Simulation summary

r2SCAN gives Ge substituting for Sb (5-fold site) in Sr2Ir4SnSb3 (C222) (1 in 9) a cell parameter a of 6.318 Å, a cell parameter along the b axis of 6.332 Å, a lattice parameter c of 10.84 Å, an average of the 5 shortest interatomic distances from the doping site of 2.527 Å and a relative change in volume per atom of -1.152 %. r²SCAN+rVV10 predicts that a (110)-oriented surface of CsCl-type YAl (7.6 Å thick film) has an electron work function of 3.79 eV.